First-principles data

According to VASP (LDA), 20 nm of Si with 5×10²⁰ cm⁻³ P on 1×10¹⁸ cm⁻³ B, after 0.002 s at 1250 °C has an extent of dopant drive-in of 7.54 nm, a R_sh of 219 Ω/sq, a dopant roll-off at the junction of 0.981 nm/decade and an active dopant concentration at the surface of 39.6 10¹⁹ cm⁻³.